Computed values

Task: estimate the LAK on r2SCAN geometries result for an In atom (bonded to 6 O at 2.08 to 2.54 Å) in amorphous In-Ga-Zn oxide (In:Ga:Zn = 4:1:1) (defect-free, quenched sample 7) (remark: such values missed their lab check, which had only other elements; a learned potential made the glass).
Answer: ¹¹⁵In quadrupolar coupling constant C_Q 202 MHz

Task: estimate the HSE06 hybrid DFT result for Hf substituting for In near the a-HfO₂/a-In₂O₃ interface (z = 3.0 Å into a-In₂O₃ (z = 0 at interface 1), bonding neighbors: 6 O) (remark: one site in one model; this method missed its lab check).
Answer: isotropic 17O hyperfine splitting constant of the atom bearing the most spin density, in the +2 charge state -47.7 MHz

Q: What does r2SCAN meta-GGA give for an O atom (bonded to 1 In and 2 Ga; 3.04 Å from the defect) (the lower in coupling of 2 such) at an O vacancy holding one H (charge -1; as H on metal; the missing O was bonded to 1 In and 2 Ga; nearest metals Ga at 1.4 Å, Ga at 1.6 Å, In at 2.4 Å, Ga at 2.8 Å and Ga at 3.4 Å) in a-InGaO (In:Ga = 1:5) (remark: such values missed their lab check; a learned potential made the glass; metals trap two of the electrons, and in HSE06 such forms are almost never as stable as charge +1)?
A: The ¹⁷O C_Q is 4.25 MHz and the asymmetry parameter η of the electric field gradient tensor is 0.72.

Q: What does optB88-vdW//rev-vdW-DF2 give for HCOOH on Ir(100) (remark: the same calculation in rev-vdW-DF2 missed its lab check on binding energies)?
A: The harmonic-oscillator adsorption free energy at 10 Pa, 200 °C is 0.33 eV, the harmonic-oscillator adsorption free energy at 10 Pa, 300 °C is 0.58 eV and the harmonic-oscillator adsorption free energy at 10 Pa, 400 °C is 0.82 eV.